WMoS4 (space group P-6m2), +1.8% shear strain between [1-100] and [0001] by LDA (remark: doubtful) -> electron effective mass 0.52 m0
hafnium zirconium titanium oxide HfZr2TiO8 (space group C222), -3% biaxial strain in the (001) plane by mBJ -> electron effective mass 1.17 m0
NbOBrI, two-dimensional crystal, -0.75% biaxial strain in its plane by PBE -> electron effective mass 0.65 m0
Na2TaNbO6 (space group C2) by PBEsol (remark: doubtful) -> electron effective mass 2.15 m0
InBN2 (space group R3m), at 10 GPa by optB88-vdW -> electron effective mass 0.19 m0
copper gallium aluminum sulfide Cu2GaAlS4 (space group I-4), +2.25% biaxial strain in the (001) plane by PBE -> electron effective mass 0.17 m0
magnesium scandium hafnium oxide MgSc6HfO12 (space group C2) by LDA -> electron effective mass 0.72 m0
yttrium scandium gallium nitride YSc2GaN4 (space group P4/mmm) by r²SCAN -> electron effective mass 0.27 m0
MgZnO2 (space group P3m1), -2% biaxial strain in the (0001) plane by PBEsol -> electron effective mass 0.27 m0
vacancy-ordered double perovskite cesium hexachlorostannate(IV) (space group Fm-3m) by PBEsol+D3(BJ) -> electron effective mass 0.55 m0
MgPb2S2Se (space group P3m1) by revTPSS -> electron effective mass 0.53 m0
Pb2ZrTiO6 (space group I4/m) by PBEsol (remark: doubtful) -> electron effective mass 0.79 m0
Ge2S3Se, two-dimensional crystal by PBEsol (remark: doubtful: the gap is so narrow that the bands may be inverted) -> electron effective mass 0.27 m0
PbAs2Ta2O9 (space group I4/mmm) by PBE -> electron effective mass 0.48 m0
Tl2TeCl6 (space group Fm-3m), +0.75% biaxial strain in the (001) plane by LDA -> electron effective mass 0.43 m0
calcium niobium oxide Ca4Nb2O9 (space group P-3m1) by SCAN -> electron effective mass 0.86 m0